Simulation summary

* monoclinic Zn₄S₂SeTe (space group No. 6), under biaxial strain of -1.6% in the (001) plane: HSE06 hybrid DFT V/N 22.5 Å^3/atom
* NaScAs2O7 (space group C2), +1% biaxial strain in the (001) plane: HSE06 hybrid DFT computed bandgap 5.74 eV
* cubic ZnNiC₆N₆ (space group No. 225): r2SCAN meta-GGA computed bandgap 3.37 eV
* orthorhombic AlGa₂NiIr₂Ti₃ (space group No. 38): GGA-PBEsol ΔH_f -0.78 eV/atom